YAG (Y$_{3}$Al$_{5}$O$_{12}$) (Ia$\bar{3}$d, #230), Ru-on-Al substitution, Wyckoff 16a site, 6-fold coordinated by O, mean neighbour distance 1.92 Å
functional: r²SCAN with HSE06 band edges
max. stable charge state q: 2 e
lowest stable net charge: -1 e

monoclinic ZrO$_{2}$, interstitial Ar atom
functional: DD-RSH-CAM
remark: the carriers may be the host's own; a lower state may be missing; a charge may not be stable; the guest may have taken a host atom's site; a further charge may be stable; this method missed its lab check
max. stable charge state q: 4 e

cassiterite (SnO$_{2}$), Er-on-Sn substitution
functional: r²SCAN with HSE06 band edges
remark: a further charge may be stable; this method missed its lab check
max. stable charge state q: 0.00 e
lowest stable net charge: -1 e

Si adsorbed on free-standing single-layer 2H-MoTe$_{2}$
functional: hybrid DFT (HSE06)
upper limit of the stable charge-state range: 2 e
lower end of the range of stable charges: -1 e